Calculated properties

Calculations on gaseous HfCp2H (name: bis(cyclopentadienyl)hydridohafnium) with PBE0-D3(BJ)//ωB97X-D3(BJ) (remark: not checked against measurements; a ground state's spin is unsure; more diffuse functions might bind the anion more) yield an EA (adiabatic) of 0.25 eV and a vertical photodetachment energy of the anion of 0.30 eV.